{"formula": "CuNb2Sb3", "sg": "P-4m2", "xc": "PBEsol", "lowest optical-branch frequency at the BZ center (negative for an imaginary mode) [cm⁻¹]": 91.66}
{"formula": "ZnSiAs2", "sg": "R3m, No. 160", "xc": "LDA", "lowest optical-branch frequency at the BZ center (negative for an imaginary mode) [cm⁻¹]": 61.31}
{"formula": "LiSi2P3", "sg": "Imm2, No. 44", "case": "shear strain of +0.75% between the [001] and [100] directions", "xc": "r²SCAN", "lowest optical-branch frequency at the BZ center (negative for an imaginary mode) [cm⁻¹]": 99.77}
{"formula": "Ag2CdVTe4", "sg": "I-42m, No. 121", "xc": "SevenNet-0 (machine-learned potential)", "lowest optical-branch frequency at the BZ center (negative for an imaginary mode) [cm⁻¹]": 25.08}
{"formula": "AgCu", "sg": "Amm2, No. 38", "xc": "PBEsol", "lowest optical-branch frequency at the BZ center (negative for an imaginary mode) [cm⁻¹]": -68.44}
{"formula": "TiMo4", "sg": "R-3m, No. 166", "xc": "EAM (force field)", "lowest optical-branch frequency at the BZ center (negative for an imaginary mode) [cm⁻¹]": 167.6}
{"formula": "AgCdVSO3", "sg": "P1", "xc": "PBEsol", "lowest optical-branch frequency at the BZ center (negative for an imaginary mode) [cm⁻¹]": 53.78}
{"formula": "B2 PdAl", "case": "shear strain of +1.12% between the [110] and [001] directions", "xc": "MEAM (force field)", "lowest optical-branch frequency at the BZ center (negative for an imaginary mode) [cm⁻¹]": 251.4}
{"formula": "LaIrAl3", "sg": "I4mm, No. 107", "case": "at the lattice parameters of LaIrGa3", "xc": "PBEsol", "lowest optical-branch frequency at the BZ center (negative for an imaginary mode) [cm⁻¹]": 67.09}
{"formula": "HfFeIrIn", "sg": "F-43m, No. 216", "case": "(110) in-plane biaxial strain of -1.2%", "xc": "r²SCAN", "lowest optical-branch frequency at the BZ center (negative for an imaginary mode) [cm⁻¹]": 161.5}
{"formula": "In6NP2As3", "sg": "P3m1, No. 156", "case": "(0001) in-plane biaxial strain of -1%", "xc": "r²SCAN", "lowest optical-branch frequency at the BZ center (negative for an imaginary mode) [cm⁻¹]": 28.90}
{"formula": "NbTaB2", "sg": "Pmc21, No. 26", "xc": "PET-OMat-S (machine-learned potential)", "lowest optical-branch frequency at the BZ center (negative for an imaginary mode) [cm⁻¹]": 155.8}